Simulation summary

[DFT-r2SCAN] C at the Σ3 (111)[1-10] symmetric tilt grain boundary in bcc Mo, one solute atom per 0.69 nm² (remark: not checked against measurements): free-surface segregation energy from an interstitial site in bulk Mo (negative if bound) (solute at its most stable site on either fracture surface) = -1.50 eV